Simulation summary

With PBEsol, we obtain for a (101)-oriented slab of In$_{4}$AuRh (slab thickness ca. 7 Å, Miller indices {111} in the underlying cubic lattice, Al substitution at the outermost In positions) a WF of 4.17 eV. With AM05, we obtain for Mg9AgIn2 (P4/mmm) a DOS within ~0.4 eV of E$_{F}$ of 0.414 states/eV per atom. Calculations on rhombohedral Zn$_{2}$Cd$_{5}$S$_{4}$Se$_{3}$ (R3m) with HSE12 yield a calculated width of the largest electronic gap close to E$_{F}$ of 1.861 eV and a calculated energy gap between occupied and unoccupied states of 1.861 eV. Calculations on S substituting for O (site 6 of 8) in HfSnGe2O8 (Pm) (1 in 32) with r²SCAN yield an a-axis lattice constant of 4.645 Å, a unit-cell edge length b of 3.079 Å, a cell parameter along the c axis of 9.291 Å, an average distance from the dopant site to its 3 nearest neighbors of 2.268 Å and an atomic volume change ΔΩ/Ω$_{0}$ of 2.557 %.